Calculated properties

Zr2Zn in I4/mmm | RPBE//rev-vdW-DF2 (remark: not checked against measurements; has imaginary modes) | harmonic formation free energy at 200 °C: -0.170 eV per atom | harmonic formation free energy at 300 °C: -0.170 eV per atom | harmonic formation free energy at 400 °C: -0.169 eV per atom
α-cristobalite SiO2(101) with 4.9 single silanols per nm², C atom (in a molecule with no bond to the surface; bonded to 3 H and C) of intact adsorbed BuOH, coverage 0.61 per nm² | r2SCAN on r2SCAN+rVV10 geometries | ground-state Bader charge of C: -0.03 e | QTAIM charge of C in the presence of the core hole, including the hole's charge: -1.12 e | core-hole-induced increase in the adsorbate's Bader electron count (overestimates CT): 0.04
SiO2 on 4H-SiC(11-20), Si atom (bonded to 3 C at 1.86 to 1.99 Å; 1.8 Å from the defect's centre; 2.4 Å into the 4H-SiC from the interface) at a C vacancy (charge 0; 3.8 Å into the 4H-SiC from the interface) in a stack | hybrid DFT (HSE06) (remark: one small model of the interface) | IAO partial charge on Si in the ground state: 0.75 e
ZrO₂ in the polar orthorhombic Pca2_1 structure doped with Ge at 3.12% of cation sites and containing uncompensated O vacancies at 3.12% of O sites, fully relaxed Zr₃₁GeO₆₂ supercell, one special quasi-random structure | HSE06 on r2SCAN+rVV10 geometries (remark: not checked against measurements) | theoretical energy gap (counting any defect levels): 2.64 eV
Si-terminated hexagonal MoSi₂(101̄1) covered with atomic fluorine, supercell area of 1.07 nm² | r2SCAN+rVV10//rev-vdW-DF2 (remark: not checked against measurements) | mean formation energy per adsorbate at 0.9 per nm², against F₂(g): -4.16 eV
anatase TiO2 in I41/amd, Al on Ti's site | hybrid DFT (HSE06) (remark: this charge state isn't settled) | Al–O nearest-neighbour bond length for charge +3: 1.74 Å | magnitude of the Al displacement from its lattice site for defect charge +3: 0.54 Å | Al–O nearest-neighbour bond length for charge +2: 1.76 Å | magnitude of the Al displacement from its lattice site for defect charge +2: 0.54 Å | Al–O nearest-neighbour bond length for charge -1: 1.91 Å | magnitude of the Al displacement from its lattice site for defect charge -1: 0.00 Å
Ge(100)-p(2×2) + 15.6 F/nm², adsorbed on the bare buckled-dimer surface, 1.28 nm² supercell | rev-vdW-DF2//r2SCAN+rVV10 (remark: a rebuilt layer, which a real surface needn't reach; r2SCAN+rVV10 missed its lab check on level shifts) | E_vac(modified) − E_vac(unmodified), each relative to the potential deep in the slab: 2.68 eV
Mo(110) slab, initially bare, with Cl surface coverage of 7.2 atoms per square nanometre, reaction HCl(g) → Cl(surface) + 1/2 H2(g), 0.84 nm² supercell | rev-vdW-DF2//r2SCAN+rVV10 (remark: r2SCAN+rVV10 missed its lab check) | coverage-averaged reaction energy, 0 → this coverage: -2.03 eV
bixbyite In₂O₃, Se dopant on an O site (Se_O), charge state +2 | DFT (r2SCAN) (remark: such values missed their lab check, which had only other elements) | In 3d XPS binding energy shift from the pristine host (initial-state approximation, one atom 2.4 Å away from the defect center): 1.27 eV | indium 3d initial-state core-level shift (CLS) in binding energy with respect to the pristine crystal, for the one atom with the lower value among 2 inequivalent types 2.7 Å from the center of the defect: 0.90 eV | initial-state ΔEB(In 3d) w.r.t. perfect crystal (one atom at r = 2.7 Å from defect center, higher-valued of 2 site types at this r): 0.98 eV | In 3d XPS binding energy shift from the pristine host (initial-state approximation, one atom 3.2 Å away from the defect center): 1.10 eV | In 3d XPS binding energy shift from the pristine host (initial-state approximation, one atom 3.3 Å away from the defect center): 0.78 eV | In 3d XPS binding energy shift from the pristine host (initial-state approximation, one atom 3.4 Å away from the defect center): 0.70 eV
NH3 adsorbed on Al-terminated Al3Ta(110) | optB88-vdW//rev-vdW-DF2 (remark: the same calculation in rev-vdW-DF2 missed its lab check) | E_ads (negative if bound): -0.86 eV
O vacancy near the amorphous HfO₂/amorphous SiO₂ interface, 0.3 Å into the amorphous HfO2 from interface 1, total charge 0, reaction: the O vacancy + H2 → 2 H on its cations | r2SCAN+rVV10 (remark: one path at one site in one model; the H2 is bound to the site; not checked against measurements) | Ea,rev: 1.37 eV
RuCl₃(ads) on Ru(0001) | RPBE//rev-vdW-DF2 (remark: the same calculation in rev-vdW-DF2 missed its lab check on binding energies; some starts fell apart, so it may be short-lived) | harmonic-oscillator adsorption free energy at 10 Pa, 200 °C: -1.89 eV | harmonic-oscillator adsorption free energy at 10 Pa, 300 °C: -1.60 eV | harmonic-oscillator adsorption free energy at 10 Pa, 400 °C: -1.33 eV
polar orthorhombic (Pca21) ZrO2 with Zn on 9.38% of the cation sites and compensating vacancies on 4.69% of the O sites, stress-free, one quasi-random Zr29Zn3O61 cell | r2SCAN+rVV10 | mean static k value at fixed strain: 24.3 | static dielectric constant along the long a axis at fixed strain: 21.5 | ε22^S (static): 24.5 | ε33^S (static, polar axis c): 26.8
monoclinic ZrO₂ in P2₁/c, N dopant on an O site adjacent to the H interstitial (N_O–Hᵢ), ground-state structure at each charge state q | DFT (r2SCAN) (remark: not checked against measurements) | P_min (q = 0), lowest principal value of the elastic dipole tensor Pij (P > 0 for expansion): -1.4 eV | median of the three elastic dipole tensor eigenvalues for the defect with charge 0 (positive when the crystal tends to expand): 1.8 eV | elastic dipole tensor, max. principal value (q = 0, > 0 for expansion): 6.2 eV
amorphous HfO2 with 6.7 OH per nm², reaction C3H9OSi* + H* → C3H10OSi at a full inhibitor layer of hexamethyldisilazane (bound by SiMe3(NHSiMe3) + H* → SiC3H9* + SiC3H11N; 2.5 per nm²), 1.19 nm² cell | transition-state theory on ωB97M-V//r2SCAN+rVV10 (remark: r2SCAN+rVV10 missed its lab check on layers' densities and losses; one patch of a glass that a learned potential made) | log10 of the net rate per site in s⁻¹ at 150 °C, ignoring competing reactions: -8.8 | log10 of the net rate per site in s⁻¹ at 250 °C, ignoring competing reactions: -3.7 | log10 of the net rate per site in s⁻¹ at 350 °C, ignoring competing reactions: -0.2 | log10 of the net rate per site in s⁻¹ at 450 °C, ignoring competing reactions: 2.3
N overlayer of adatoms on Al-terminated NiAl(100), supercell area of 1.0 nm² | RPBE//rev-vdW-DF2 (remark: not checked against measurements; lies above a mixture of thinner and denser layers in rev-vdW-DF2) | mean formation energy per adsorbate at 6.0 per nm², against N₂(g): -0.95 eV | mean formation energy per adsorbate at 8.0 per nm², against N₂(g): -0.98 eV | mean formation energy per adsorbate at 10.0 per nm², against N₂(g): -0.94 eV
Si(001)-(2×1) with SB steps having rebonded edges and H passivation away from the reaction site, reaction GeH2(g) → GeH2* (addition to dangling bonds; the Ge atom bridges the two sites) at two neighbouring rebonded atoms at a step's foot (bare Si and bare Si), 4.73 nm² supercell | r2SCAN+rVV10 (remark: not checked against measurements; its electronic state is in doubt; one of the step's bonds has already formed) | adsorption energy prior to reaction, negative for binding: -2.23 eV
hydrogenated silicon nitride glass (SiN:H, H atomic fraction 20%) represented by Si₄₄N₆₂H₂₆, reaction Si-N + H2 → Si-H + H-N of one molecule with one Si-N bond, at a typical 1.71 Å bond making Si–N–Si angles of 117° and 126°, target Si bonded to 4 N, leaving N to 3 Si | rev-vdW-DF2 on r2SCAN+rVV10 geometries (remark: not checked against measurements; the glass is a bond-switching model) | energy of the molecular precursor state relative to the gas-phase molecule plus the empty glass: 0.13 eV
monoclinic Ga₂O₃, N dopant on an O site (N_O), charge 0, spin 1/2, on the O site with 3 Ga at a mean 1.87 Å, about Cs symmetry, nucleus: Ga with 3 O at 1.84 to 1.87 Å and 1 N at 1.88 Å, 1.88 Å from the atom with the most spin, mean of 2 alike | hybrid DFT (HSE06) (remark: the isotropic part lacks core polarization) | isotropic hyperfine parameter a(⁶⁹Ga): -125 MHz | dipolar hyperfine coupling T(⁶⁹Ga) (A∥ = A_iso + 2T): 3.02 MHz
c-BAs, C dopant on an As site (C_As), charge -1, atom: B with 1 C at 1.73 Å and 3 As at 2.14 Å, 1.7 Å from the defect | HSE06 ΔSCF on r2SCAN geometries (remark: such values missed their lab check, which had only other elements) | B 1s core-electron binding energy shift (ΔCEBE) relative to the pristine lattice: -0.11 eV
W native oxide, modeled as a-WO₃ with 4.1 OH/nm², reaction aniline → C6H7N(H)* (in which the surface's O-H bond parts, with what it took from the surface in brackets), in-plane cell area 1.46 nm², pressure of the gas 10 Pa | transition-state theory on rev-vdW-DF2//r2SCAN+rVV10 (remark: this method missed its lab check on sticking probabilities; no saddle was found; one patch of a glass that a learned potential made) | log10 of forward reaction events per site per second at 250 °C, disregarding the reverse reaction: 4.4
polar orthorhombic HfO₂ (space group 29) with cation-site Gd at 6.25% and compensating O vacancies on 1.56% of the O sublattice, (111) growth plane, +2% biaxial strain, disorder represented by a single quasi-random Hf₃₀Gd₂O₆₃ supercell | r2SCAN+rVV10 (remark: not checked against measurements) | mean static k value at fixed strain: 24.3 | film k value (static, out-of-plane, fixed strain): 22.6 | mean electronic dielectric constant: 4.67 | static dielectric constant along the long a axis at fixed strain: 20.2 | ε22^S (static): 25.5 | ε33^S (static, polar axis c): 27.1
TiCl₄ on the InP(100) 2×2 reconstruction, P-dimer terminated, one H per dimer, non-dissociative adsorption, θ = 0.72 nm⁻² | RPBE-D3//r2SCAN+rVV10 (remark: not checked against measurements) | adsorption energy E_ads (negative = exothermic): -0.99 eV
bare (0001) face of cobalt, H2O adsorbed on a full inhibitor layer of aniline (bound by aniline → C6H6N* + ½ H2; 2.0 per nm²), surface cell area 1.47 nm² | r2SCAN+rVV10 (remark: includes a rearrangement of the surface) | shortest distance from the molecule's H to the surface's N: 2.20 Å | shortest distance from the molecule's O to the surface's H: 2.13 Å | Bader charge of the adsorbate: -0.06 e